Computed values

crystal	system	functional	remark	²⁹Si A-tensor principal component of least magnitude [MHz]	²⁹Si principal hyperfine coupling constant (intermediate in magnitude) [MHz]	largest-magnitude principal value of the ²⁹Si hyperfine tensor [MHz]
Si-I	complex of a substitutional Au impurity and a substitutional Ga impurity (AuSi–GaSi), charge 0, spin 1, about C3v symmetry, nucleus: Si with 3 Si at 2.34 to 2.36 Å and 1 Au at 2.42 Å, 2.42 Å from the atom with the most spin, mean of 3 alike	hybrid DFT (HSE06)	the ground state is unsure; the isotropic part lacks core polarization	-26.2	-26.6	-72.8